Crystal  Theory  Remark  E_segr vs the same defect in bulk TiN (<0 = bound) [eV]
diffusion of the interstitial Cu along the Σ5 (001) twist grain boundary in rock-salt TiN  r2SCAN meta-GGA  not checked against measurements  -7.27